crystal; space group; method; remark; effective mass of electrons [m₀]
Be3Zn2O5; R3m; r²SCAN; -; 0.57
rhombohedral F3 O3 Rb3 W1; R3; r²SCAN; -; 2.74
tetragonal ordered Rb₀.₅Na₀.₅MgSb; P4mm; r²SCAN; -; 0.18
tetragonal Hg2 Se1 Te2 Zn1; I4̄m2; TASK; -; 0.04
Pb2AlTaO6; P4/mmm; HLE17; doubtful; 0.48
LiSr2AgO4; P4/mmm; mBJ; doubtful; 1.28
monoclinic Ra2 Rb2 S3; C2/m; r2SCAN+D4; -; 0.43
monoclinic Mg1 S2 Se4 Sr5; C2/m; PBEsol; doubtful; 0.39
Rb2AgCuTe2; P-6m2; mBEEF; -; 0.10
monoclinic Br2 Cd1 Ge1 O2 Sn1; Cm; LDA; -; 0.41
tetragonal ordered In₀.₂Ga₀.₈P; I4̄m2; r2SCAN+SOC; -; 0.27
MgCd2Zn5S8; P3m1; PBEsol; -; 0.17
cubic Cl6 Cs2 S1; Fm3̄m; WC; -; 0.66
Pb2HfO4; P42/mbc; r2SCAN+rVV10; -; 0.49
rhombohedral ordered Ba₀.₅Sr₀.₅Te; R3m; LDA; -; 0.50
monoclinic ordered Cs₀.₅Rb₀.₅BiS₂; C2; PBEsol; -; 0.71
cubic Ge1 Mg6 O8; Fm3̄m; LDA; -; 0.36
ZnTl2Cl2; I4/mmm; mBJ; -; 0.39
tetragonal N1 O2 Sr1 Ta1; P4mm; PBEsol; -; 0.47
trigonal Be3 S4 Te2 Zn3; P3m1; r²SCAN; -; 0.24
MgHg3Se4; P-43m; r²SCAN; doubtful: the gap is so narrow that the bands may be inverted; 0.03
tetragonal As2 Ga1 Y1; P4̄m2; r²SCAN; -; 0.16
orthorhombic ordered Ga₀.₈Al₀.₂As₀.₄P₀.₆; Imm2; HSE06; -; 0.33
orthorhombic ordered Mg₀.₇₅Hg₀.₂₅O; Cmmm; PBEsol; -; 0.22
orthorhombic B1 Ga1 In4 P6; C222; PBEsol; -; 0.10
Rb2ZnCl2Br2; I4/mmm; LDA; -; 0.43
monoclinic Ca2 O8 Zr3; C2/m; mBEEF; -; 1.17
trigonal Ca1 Cd1 I6 Sr1; P312; mBEEF; doubtful; 0.60
orthorhombic Cs2 Pt1 S2; Immm; LDA; doubtful; 0.91
tetragonal Ga2 S1 Se2; I4₁md; N12; -; 0.22
triclinic As1 S4 Sc1; P1̄; r2SCAN+D3(BJ)-ATM; -; 1.01
trigonal Cd2 Hg1 S2 Te1; P3m1; TASK; doubtful: the gap is so narrow that the bands may be inverted; 0.09